Calculated properties

crystal, space group, system, method, remark, result
Si₃C, R3̄m, "neutral point defect V_{Si} (next to 3 C), 32-atom cell", LDA, -, mean density of states in a window of roughly ±0.4 eV centred on EF 0.236 states/eV per atom
ZrCo₆Ge₆, P3̄1m, -, GGA-PBE, -, mean density of states in a window of roughly ±0.4 eV centred on EF 0.752 states/eV per atom
CdGeBi₂, P4̄m2, -, GGA-PBE, -, mean density of states in a window of roughly ±0.4 eV centred on EF 0.512 states/eV per atom
Li2NbOsO6, R-3, "Bi substituting for Nb, 1 in 4", LDA, -, mean density of states in a window of roughly ±0.4 eV centred on EF 0.446 states/eV per atom; spin polarization near EF 1.30 %
SnPt₃S₂Se₆, P3m1, "neutral point defect V_{Pt} (site 1 of 3), 36-atom cell", r2SCAN+D3(BJ), doubtful, mean density of states in a window of roughly ±0.4 eV centred on EF 0.301 states/eV per atom
Co3Ag3Sb2, P4mm, -, GGA-PBEsol, -, mean density of states in a window of roughly ±0.4 eV centred on EF 0.882 states/eV per atom; spin polarization near EF -45.88 %; maximum local spin moment 1.597 Bohr magnetons
half-Heusler YAuPb, -, "neutral point defect Y_{Pb}, 24-atom cell", GGA-PBEsol, doubtful, mean density of states in a window of roughly ±0.4 eV centred on EF 0.281 states/eV per atom
Ga₃N₂P, P3m1, "neutral point defect Ga_{N} (site 3 of 4), 36-atom cell", PBEsol+D3, doubtful, mean density of states in a window of roughly ±0.4 eV centred on EF 0.190 states/eV per atom
MgCu2-type NaAu₂, -, "point defect Pt_{Au}, 6.25% Pt", LDA, doubtful, mean density of states in a window of roughly ±0.4 eV centred on EF 0.270 states/eV per atom
Fe2CoNi, P4/mmm, "neutral Ni-on-Co antisite, 32-atom cell", GGA-PBEsol, -, mean density of states in a window of roughly ±0.4 eV centred on EF 1.128 states/eV per atom; spin polarization near EF -70.10 %; total spin moment per cell 61.1 Bohr magnetons; maximum local spin moment 2.673 Bohr magnetons
covellite CuS, -, -, GGA-PBE, -, mean density of states in a window of roughly ±0.4 eV centred on EF 0.332 states/eV per atom
Si₂CGe, R3m, "point defect P_{Ge}, 25% P", GFN1-xTB (tight binding), -, mean density of states in a window of roughly ±0.4 eV centred on EF 0.390 states/eV per atom
ordered TiGe₀.₇₅Si₁.₂₅, C2, "point defect Sb_{Si} (next to 3 Ge, 2 Si and 5 Ti), 20% Sb", AM05, -, mean density of states in a window of roughly ±0.4 eV centred on EF 0.341 states/eV per atom
LaIrSi₃, I4mm, "neutral point defect Ir_{La}, 25-atom cell", GGA-PBEsol, -, mean density of states in a window of roughly ±0.4 eV centred on EF 0.316 states/eV per atom
A15 Nb₃Ge, -, "point defect As_{Ge}, 1 in 8", GGA-PBE, "doubtful: the average over energy may be far from the value at the Fermi level itself, and can even change the other way", mean density of states in a window of roughly ±0.4 eV centred on EF 0.991 states/eV per atom
Pt₅HgP, P4/mmm, "point defect Au_{Pt} (12-fold site), 1 in 20", r2SCAN+SOC, -, mean density of states in a window of roughly ±0.4 eV centred on EF 0.389 states/eV per atom
GaAlPSb, R3m, "Se substituting for P, 1 in 7", GGA-PBEsol, doubtful, mean density of states in a window of roughly ±0.4 eV centred on EF 0.124 states/eV per atom
MoN, P6₃/mmc, -, LDA, -, mean density of states in a window of roughly ±0.4 eV centred on EF 0.427 states/eV per atom
MoWN2, P-6m2, -, GGA-PBEsol, -, mean density of states in a window of roughly ±0.4 eV centred on EF 0.523 states/eV per atom
Si4CGe3, R3m, -, r²SCAN, -, mean density of states in a window of roughly ±0.4 eV centred on EF 0.072 states/eV per atom
Sr₂PtAgAs₂, P6̄m2, "neutral point defect V_{Pt}, 24-atom cell", BLYP, "doubtful: the average over energy may be far from the value at the Fermi level itself, and can even change the other way", mean density of states in a window of roughly ±0.4 eV centred on EF 0.272 states/eV per atom
LaGdH₆, R3̄m, "neutral point defect V_{Gd}, 32-atom cell", GGA-PBEsol, doubtful, mean density of states in a window of roughly ±0.4 eV centred on EF 0.114 states/eV per atom; spin polarization near EF 8.38 %
Fe₅PtNi₄, Pmmm, "point defect Co_{Ni} (next to 8 Fe, 3 Ni and 1 Pt), 25% Co", GGA-PBE, -, mean density of states in a window of roughly ±0.4 eV centred on EF 0.887 states/eV per atom; spin polarization near EF -46.16 %; total spin moment per cell 17.21 Bohr magnetons; maximum local spin moment 2.759 Bohr magnetons
PdAuSn₈, C2, -, r²SCAN, -, mean density of states in a window of roughly ±0.4 eV centred on EF 0.384 states/eV per atom